Calculated properties

According to BEEF-vdW, Pd2F5 (C2/c, #15) has a density of states within about 0.4 eV of the Fermi level of 0.507 states/eV per atom.

According to SevenNet-l3i5 (machine-learned potential), NaAgO2 (Cmcm, #63) has a shear modulus (Hill average) of 12.47 GPa, a Young's modulus (Hill average) of 33.65 GPa, a Poisson's ratio (Hill average) of 0.349, a longitudinal speed of sound in a polycrystal of 3.558 km/s, a transverse speed of sound in a polycrystal of 1.712 km/s and an elastic Debye temperature of 227.9 K.

At the GFN1-xTB (tight binding) level, In7P5As2 (I-4m2, #119) (+3% biaxial strain in the (100) plane) shows a volume of 27.9 Å³/atom.

According to HSE06+BSE, SrCaMg4O6 (C2/m, #12) (+0.5% biaxial strain in the (001) plane) has a refractive index at 589 nm with excitons of 1.933.

According to TM, Hf3ZrO8 (Amm2, #38) (+2% biaxial strain in the (001) plane) has a volume of 11.4 Å³/atom.

At the WC level, NiAgCu2In2 (P3m1) shows a volume of 15.3 Å³/atom.

According to LDA+U, Mg2HgSe2Te (Cm, #8) (remark: doubtful) has a hole mass (harmonic mean over directions) of 0.277 m_e.

At the rVV10 level, TaMo3S7Se (P3m1, #156) shows an energy of formation of -0.96 eV/atom.